DFT results

formula; symmetry; case; functional; result
Ta5VPt2; P-4m2; spins alternating (110) planes; r2SCAN meta-GGA; "electronic density of states near the Fermi level (within about 0.4 eV) 0.898 states/eV per atom; highest spin moment of any atom 0.984 Bohr magnetons"
InPbI3 (indium lead iodide); Cmcm, #63; -; GGA-PBEsol; electron band mass 0.32 m₀